ordered CdSe₀.₂Te₀.₈ (R3m) | r2SCAN (remark: without LO-TO splitting) | maximum zone-center phonon frequency (no LO-TO splitting): 183 cm⁻¹
ordered Hf₀.₅Zr₀.₅SeTe (Pm) | optB88-vdW | E_f: -1.23 eV/atom
Ge₄SiSn (Imm2) | LDA | cell volume per atom: 23.1 Å³/atom
ordered PbS₀.₄Se₀.₄Te₀.₂ (R3m) | PET-OMat-S (machine-learned potential) | bulk modulus B: 45 GPa
BaNiZn (P-6m2) | SG4 | ρλ figure of merit for basal-plane transport: 18.58 10⁻¹⁶ Ω m² | c-axis resistivity–mean free path product: 21.36 10⁻¹⁶ Ω m²
BaMgZn2 (Amm2) | PBEsol | DOS within ~0.2 eV of EF: 0.622 states/eV per atom | Fermi velocity averaged over the Fermi surface: 4.800 10⁵ m/s | G_VRH: 11.06 GPa | Young's modulus E in the Hill approximation: 29.15 GPa | orientationally averaged unscreened plasma frequency: 4.181 eV | ρ × λ (directional average): 15.89 10⁻¹⁶ Ω m²
ordered Pb₂Si₀.₅Ge₂.₅ (Cm), lattice parameters set to Sn₄SiGe₅ values | r2SCAN | lowest zone-centre optic mode frequency (negative when imaginary): 24.49 cm⁻¹
double perovskite AlNbO₆Sr₂, ε_biax = +1% in the (110) plane | r2SCAN | cell volume per atom: 12.0 Å³/atom